First-principles data

Formula & Space group & System & Theory & Remark & Result \\
\hline
BaMnGe & P4/nmm, tetragonal & - & SevenNet-l3i5 (machine-learned potential) & doubtful: it relaxed to a cell whose proportions differ from the given one's by over 8% & lowest optical phonon at the zone centre (negative if imaginary) 50.78 cm⁻¹ \\
Zr3NbCN3 & Amm2 & - & DFT-PBEsol & - & volume 12 Å³ per atom \\
Ti₄MoCo₃ & P4/mmm, tetragonal & - & DFT (r2SCAN) & - & lattice constant a 3.036 Å; lattice constant c 11.80 Å; density 7.084 g/cm³; mean distance to the nearest neighbour 2.585 Å \\
Sn2Pt2S7Te & Cm & - & hybrid DFT (HSE06) & - & shortest distance from Pt to its first shell of neighbours 2.366 Å; longest distance from Pt to its first shell of neighbours 2.633 Å \\
Rb₂VCl₃F & Immm, orthorhombic & - & CHGNet 0.3.0 (machine-learned potential) & not the ground state & lowest optical phonon at the zone centre (negative if imaginary) 20.28 cm⁻¹ \\
ScCo₃B₂ & P6/mmm, hexagonal & - & vdW-DF-cx & - & density of states within about 0.4 eV of the Fermi level 0.619 states/eV per atom \\
MoNi₆In & P4/mmm, tetragonal & - & hybrid DFT (HSE06) & - & computed band gap 0.0 eV \\
IrO2 & P42/mnm & +2% uniaxial strain along [100] & vdW-DF-cx & - & density of states within about 0.2 eV of the Fermi level 0.487 states/eV per atom; energy relative to the unstrained cell 0.936 meV/atom; uniaxial stress, positive in tension 1.429 GPa \\